DFT results

formula & space group & functional & electron DOS effective mass [m₀] & Nc at room temperature [per cm³] & CB1–CB2 separation within the CBM spin channel [eV] & effective mass (holes) [m₀] & hole density-of-states effective mass [m₀] & effective valence band density of states (300 K) [per cm³] \\
\hline
EuTaO4 & P2/c & r2SCAN meta-GGA & 21 & 2.4e+21 & 3.54 & 9.3 & 9.4 & 7.3e+20 \\